First-principles data

Crystal	Case	Method	Remark	Relaxed N-H bond length, charge 0 [Å]	Harmonic wavenumber of the N-H stretching vibration for charge state 0 [cm^-1]	N-H stretch wavenumber with anharmonic correction, charge 0 [cm^-1]	Harmonic N-D stretch wavenumber at charge state 0 [cm^-1]	Anharmonic stretch wavenumber of the N-D bond, charge 0 [cm^-1]
N dangling bond (backed by three Al) with added H near the interface of Al2O3 on Al0.25Ga0.75N(0001)	1.3 Å into the Al0.25Ga0.75N from interface 2, the N face, (000-1), of Al0.25Ga0.75N against Al2O3	r²SCAN	one site in one model; this method missed its lab check	1.027	3366	3216	2460	2379